DFT results

PBEsol run on dipalladium silicide (P6̄2m), Si_Pd-V_Pd pair (remark: the same calculation in r2SCAN missed its lab check on diffusion in compounds; its lowest form is 2 × Pd vacancy plus Si interstitial; a lower path may exist; may not be converged with the cell's size; may depend on the cell's size; the crystal distorts easily, so it may depend on the cell) finished: activation energy of diffusion, formation plus migration (along c, stoichiometric crystal at 300 °C) = 4.18 eV
r2SCAN run on vacant Ir site at the Si-terminated (011) facet of IrSi (structure type MnP), ideal surface with the energetically preferred termination (remark: this method missed its lab check on pure metals' adatoms; the perfect crystal would probably distort at 0 K; a lower path may exist; the crystal distorts easily, so it may depend on the cell; may not be converged with the cell's size) finished: activation energy of diffusion, formation plus migration (along [100], stoichiometric crystal at 300 °C) = 3.73 eV, activation energy of diffusion, formation plus migration (across [100], stoichiometric crystal at 300 °C) = 4.37 eV
RPBE run on NiSi2 (Fm-3m), Ni-Si divacancy (remark: the same calculation in r2SCAN missed its lab check on diffusion in compounds; which defect holds an off-stoichiometry is unsure) finished: activation energy of diffusion, formation plus migration (stoichiometric crystal at 300 °C) = 2.68 eV